{"formula": "hydroxylated monoclinic ZrO2(-111) surface (4.5 bridging OH/nm²)", "case": "surface Zr atom (bonded to 6 O, and to S of the adsorbate; 1.7 Å below the adsorbate-free surface's top heavy atom) beside reacted EtSH (split into C2H5S (on Zr) and H (on O)), coverage 0.75 per nm²", "xc": "r2SCAN on r2SCAN+rVV10 geometries", "remark": "other products may be lower", "Bader atomic charge q(Zr) in the electronic ground state [e]": 2.58, "net Bader charge of the core-ionized zirconium atom, core-hole charge included [e]": 2.57}
{"formula": "amorphous InGaZnO4 of low density (5.53 g/cm³)", "case": "O atom (bonded to 3 In and 1 Ga at 1.92 to 2.27 Å), defect-free, quenched sample 3", "xc": "HSE06 on r2SCAN geometries", "remark": "such values missed their lab check; a learned potential made the glass", "¹⁷O quadrupolar coupling constant C_Q [MHz]": 1.48}
{"formula": "Cl2 on an amorphous SiO2 surface with an Si-CH3 density of 4.1 nm⁻²", "case": "coverage 0.69 per nm², reacted: split into CH3Cl (with CH3 from the surface, unbound) and Cl (on Si), 1 Cl-Cl bond opened", "xc": "ωB97M-V//r2SCAN+rVV10", "remark": "not checked against measurements; one small patch, and a learned potential made the glass; other products may be lower", "ΔE_ads, reactive, from the gas phase (exothermic < 0) [eV]": -3.60}
{"formula": "rutile stannic oxide", "sg": "P42/mnm", "case": "substitutional N on the O site (NO), charge +1, spin 1, about Cs symmetry, nucleus: Sn with 5 O at 2.00 to 2.07 Å and 1 N at 2.16 Å, 2.16 Å from the atom with the most spin", "xc": "DD-PBE0 on HSE06 geometries", "remark": "this charge is never the stable one; the isotropic part lacks core polarization", "a_iso(¹¹⁹Sn) [MHz]": 196, "anisotropic ¹¹⁹Sn hyperfine coupling constant b (A∥ = a + 2b) [MHz]": 1.72}
{"formula": "Mo on an outer site of N in free-standing monolayer MoSi2N4", "xc": "rev-vdW-DF2", "remark": "not checked against measurements", "formation energy when neutral (from bcc Mo and N2 gas) [eV]": 7.49}
{"formula": "silicon carbodiimide nitride (Si2CN4)", "sg": "Aea2", "case": "substitutional H on the N site (HN), on the 8b site with 1 C neighbours at a mean 1.21 Å", "xc": "r2SCAN with HSE06 band edges", "remark": "the carriers may be the host's own; a charge may not be stable; the host's gap may be too narrow", "trap level E_t − E_v (0/2-) [eV]": 4.67, "trap depth E_c − E_t (0/2-) [eV]": 1.11}
{"formula": "a C dangling bond (backed by three C, a C on a Si site of the top layer) with N in place of the C near the interface of SiO2 on the polar faces of 4H-SiC (model 4)", "case": "1.1 Å into the 4H-SiC from interface 1, the Si face, (0001), of 4H-SiC against SiO2", "xc": "r2SCAN meta-GGA", "remark": "one site in one model; not checked against measurements", "passivation reaction energy (negative if exothermic) exchanging atoms with N2 molecules and graphite (Fermi level at mid-gap of 4H-SiC) [eV]": 0.52}
{"formula": "fluorine interstitial in an amorphous HfO2 capacitor stack with Ru(0001) electrodes", "case": "2.7 Å inside the electrode from interface 1, 10.5×10¹³ per cm²", "xc": "r2SCAN meta-GGA", "remark": "one site in one model", "minimum bond length at the F atom (F–Ru bond) [angstrom]": 2.04, "QTAIM atomic charge of F [e]": -0.74}
{"formula": "clean AlN(10-10) slab", "case": "surface N atom (bonded to H and 3 Al; level with the adsorbate-free surface's top heavy atom) beside reacted HCl (split into Cl (on Al) and H (on N)), coverage 1.08 per nm²", "xc": "r2SCAN+rVV10", "remark": "other products may be lower", "r(N-H) [angstrom]": 1.02, "length of the shortest nitrogen–aluminum bond [angstrom]": 1.88, "largest bonded N–Al distance [angstrom]": 1.91}
{"formula": "titanium disilicide (TiSi2)", "sg": "Fddd", "case": "C54 structure, axes b < a < c, in shear on (011) along [0-11], other stresses relaxed", "xc": "GGA-PBEsol", "remark": "the same calculation in r2SCAN missed its lab check", "ideal shear strength (first maximum of the true stress) [GPa]": 20.5}
{"formula": "the reaction Nb(CH3O)5(g) + 4 SiH3Cl(g) → NbSi2(s) + 2 SiCl2(g) + 5 CO(g) + 27/2 H2(g)", "xc": "optB88-vdW//rev-vdW-DF2", "remark": "this method missed its lab check, putting depositions too far uphill", "electronic energy change of the reaction, ΔE [eV]": 12.16, "reaction free energy at 200 °C with each gas at 1 bar [eV]": 0.72, "reaction free energy at 300 °C with each gas at 1 bar [eV]": -1.22, "reaction free energy at 400 °C with each gas at 1 bar [eV]": -3.18}
{"formula": "amorphous TiO2 with 4.1 OH per nm²", "case": "reaction O-H* + MoOCl4 → O-MoOCl3* + HCl, 1.46 nm² cell", "xc": "optB88-vdW//r2SCAN+rVV10", "remark": "r2SCAN+rVV10 missed its lab check on barriers; a lower path may exist; one patch of a glass that a learned potential made", "activation energy E_a referenced to the adsorbed state [eV]": 0.58, "transition-state energy relative to the separated reactants [eV]": -0.60}
{"formula": "tetragonal polymorph of HfO2 (P42/nmc)", "case": "clamped to the polar phase's (011) plane at -1% biaxial strain, in its own lowest orientation", "xc": "r2SCAN+rVV10", "remark": "the tetragonal cell is distorted, and is tetragonal only on average", "density ρ [g/cc]": 10.416, "effective frequency of the polar lattice vibrations [cm-1]": 276}
{"formula": "Si(001)-2x1:H", "case": "reaction H* + H* → H2(g) (recombinative desorption) at the two atoms of one dimer (Si-H and Ge-H), 2.36 nm² cell", "xc": "rev-vdW-DF2//r2SCAN+rVV10", "remark": "r2SCAN+rVV10 missed its lab check on barriers; a higher saddle may lie on the way; other bonds change too; the surface rearranged as it relaxed", "activation energy [eV]": 2.07, "reverse barrier from the adsorbed products [eV]": 0.61}
{"formula": "amorphous Ga2O3", "case": "Ga atom (bonded to 5 O; 3.33 Å from the defect) at an O vacancy holding two H (charge +2; as one H on metal and a hydroxyl; the missing O was bonded to 3 Ga; nearest metals Ga at 1.8 Å, Ga at 1.8 Å, Ga at 2.6 Å, Ga at 3.1 Å and Ga at 3.5 Å)", "xc": "r2SCAN meta-GGA", "remark": "not checked against measurements; a learned potential made the glass; without the cell's charged background, about 0.2 eV higher per unit of positive charge; with the core hole its sign may differ", "Ga 1s binding energy shift in the initial-state approximation, relative to the Ga mean in the pristine film [eV]": 0.36, "Ga 1s binding energy shift in the initial-state approximation, relative to the same atom without the defect [eV]": 0.39}
{"formula": "amorphous indium gallium oxide with an atomic In:Ga ratio of 1:5", "case": "In atom (bonded to 5 O; 3.77 Å from the defect) at an O vacancy holding one H (charge +1; as H on metal; the missing O was bonded to 1 In and 3 Ga; nearest metals Ga at 2.0 Å, In at 2.3 Å, Ga at 2.4 Å, Ga at 2.9 Å and In at 3.6 Å)", "xc": "HSE06 on r2SCAN geometries", "remark": "such values missed their lab check, which had only other elements; a learned potential made the glass", "¹¹⁵In C_Q [MHz]": 310}